| Crystal | Space group | System | Theory | Remark | Vacuum work function [eV] |
|---|---|---|---|---|---|
| La3Bi2Se | - | (10-10) film, about 12 Å thick (on the ordered crystal's own axes), with Sb for the outermost Bi | LDA | - | 3.32 |
| Pd₂ZrLa(1 1 0) surface | P4/mmm, tetragonal | 9.5 Å thick film | AM05 | - | 2.46 |
| CrB-type strontium monogermanide(0 0 1) surface | - | 10.3 Å thick film | r2SCAN | - | 2.97 |
| V2AlC | R3m | (11-20) surface, 8.6 Å film | LDA | - | 4.09 |
| Fe₄MoHf₅(1 1 0) surface | P4/mmm, tetragonal | 6.6 Å thick film | PBEsol | - | 4.41 |
| UReB4 | Cmmm | (010) surface, 13.9 Å film | HSE06 | - | 3.11 |
| Al₂AuTi₃(1 1 0) surface | P4/mmm, tetragonal | 8.0 Å thick film | vdW-DF3-opt1 | - | 4.29 |
| Ti3Se | Cmcm | (010) surface, 14.1 Å film | LDA | - | 4.06 |
| Sc4CoNi3 | P4/mmm | (110) surface, 11.0 Å film | HSE06 | doubtful | 3.76 |
| Pd₄CaGe₂(0 0 1) surface | P4₂/mnm, tetragonal | 3.9 Å thick film | r2SCAN | - | 4.26 |
| Pt₆Mg₅Ca(0 1 0) surface | Cmmm, orthorhombic | 12.7 Å thick film | HSE06 | - | 3.94 |
| Sn₃Ni₃Au(0 1 0) surface | Cm, monoclinic | 8.0 Å thick film | r2SCAN+rVV10 | - | 4.63 |
| ordered Sr₀.₅Ca₀.₅Ga | - | (010)-oriented slab, ~8 Å thick, indexed on the ordered crystal's axes, outermost Ca replaced by Ba | r2SCAN | - | 2.36 |
| Ag₂Zr(1 0 0) surface | I4/mmm, tetragonal | 5.3 Å thick film | r2SCAN+SOC | - | 3.99 |
| InIrHf(101̄0) surface | P6̄2m, hexagonal | 8.8 Å thick film | vdW-DF3-opt1 | - | 4.44 |
| InAuMgCa(1 1 0) surface | C2/m, monoclinic | 12.4 Å thick film | LDA | - | 4.06 |
| triniobium octabromide | - | Hf_{Nb} center in a sheet, substitution level 1/9 | PBEsol | doubtful | 4.34 |
| NiLa₂Sb(0 1 0) surface | Pnma, orthorhombic | 6.7 Å thick film | PBEsol | - | 3.18 |
| Pt3Cu4 | C2/m | (100) surface, 10.4 Å film | HSE12s | - | 4.60 |
| Al₈Si(1 0 1) surface | I4/mmm, tetragonal | 7.2 Å thick film | r2SCAN+rVV10 | - | 4.30 |
| BaYPt2 | P4/mmm | (110) surface, 7.5 Å film | PBEsol+SOC | - | 2.71 |
| Heusler GaNi₂Zr(1 1 0) surface | Fm3̄m, cubic | 4.3 Å thick film | rev-vdW-DF2 | - | 3.98 |
| TiPo(101̄0) surface | P6₃/mmc, hexagonal | 12.9 Å thick film | r2SCAN+SOC | - | 3.85 |
| Sc₃Te₂Se₂(1 1 0) surface | C2/m, monoclinic | 11.1 Å thick film | r2SCAN+rVV10 | - | 4.19 |